crystalline InGaZnO<sub>4</sub> (R3m) at a substitutional F doping level of 3.1×10²¹/cm³ (O-site fraction 6.25%), crystal with Ga and Zn in separate layers, periodic array of neutral dopants, site beside 1 Ga and 3 Zn, at the undoped r2SCAN lattice, site symmetry 3m, no spin-orbit coupling by HSE06 on r²SCAN geometries (remark: not checked against measurements; another form is close in energy, and other methods may prefer it) → height of the Fermi level above the conduction band bottom for rigid-band doping of the pure crystal to the same free-electron density 2.006 eV, Fermi-level DOS of the undoped crystal in the rigid-band approximation (RBA) at the same electron density n 3.2e+21 per eV per cm³